Within HSE06, trigonal Ba2MgSn6(11-20) [P-3m1] (13.9 Å slab) (remark: doubtful: it includes the strain energy of another functional's geometry) is found to have a surface formation energy of 0.51 J m-2. monoclinic Fe4Pd3Ni(010) [C2/m] (5.4 Å slab) was studied in PBEsol, where its electronic DOS in a window of about ±0.2 eV centered on the Fermi energy equals 0.973 states/eV per atom, its spin polarisation near the Fermi level equals -67.56 % and its maximum spin magnetic moment on a single atom equals 3.132 Bohr magnetons. orthorhombic MgZrRh(100) [Pnma] (11.1 Å slab) was studied in r²SCAN+SOC, where its work function φ equals 3.70 eV. CaRh2GaGe [I4mm] was studied in MACE-MPA-0 (machine-learned potential), where its G_VRH equals 39.11 GPa, its VRH-averaged elastic modulus E equals 100.7 GPa, its C11 equals 128.5 GPa, its C12 equals 56.46 GPa, its C13 equals 56.85 GPa and its C33 equals 114.3 GPa. Neutral Br_i in hexagonal tin(II) bromide [P63/m] (Sn-rich limit, 36-atom supercell) was studied in SevenNet-0 (machine-learned potential) (remark: doubtful: it includes the strain energy of another functional's geometry), where its formation energy equals 1.69 eV. Within GAM, Se_S (6-fold site) in hexagonal Ta3S4 [P63/m] (1 out of 16) is found to have an electronic DOS in a window of about ±0.4 eV centered on the Fermi energy of 0.355 states/eV per atom. Within HSE06, Na_Al (site 1 of 2) in monoclinic strontium dialuminate [C2/c] (1 out of 8) is found to have a calculated largest Eg near the Fermi energy of 3.204 eV, a calculated HOMO-LUMO energy gap ΔEHL of 2.338 eV, a M_tot per cell of 2 Bohr magnetons and a maximum spin magnetic moment on a single atom of 0.730 Bohr magnetons. As measured, SrAl4O7 (C2/c) has an optical gap of 5.11 eV (powder, doped with 15% Dy3+, combustion synthesis, UV absorption). Within HISS, the (11-20) surface of Mg2Zn3SSe4 [R3m] (8.0 Å film) is found to have a calculated band-gap energy of 3.73 eV. Within PBEsol, neutral K_Sn (6-fold site) in rhombohedral KNaSn2Cl6 [R3] (30 atoms per supercell) is found to have a mean outward NN displacement Δr around the defect of 0.184 Å and a greatest distance moved by any host atom of 0.475 Å. orthorhombic Hf5Ga6 [Cmmm] was studied in r²SCAN, where its a-axis length equals 3.831 Å, its lattice parameter b equals 27.41 Å and its unit-cell edge length c equals 3.809 Å. Within r²SCAN+rVV10, trigonal Rb2LiCoCl6(11-20) [P-3m1] (13.7 Å slab) is found to have a surface formation energy of 0.32 J m-2. Cd_As (site 1 of 3) in monoclinic ScAs3S6 [P21/m] (1 out of 12) was studied in HSE06+D3(BJ), where its calculated largest Eg near the Fermi energy equals 1.214 eV and its calculated HOMO-LUMO energy gap ΔEHL equals 0.000 eV.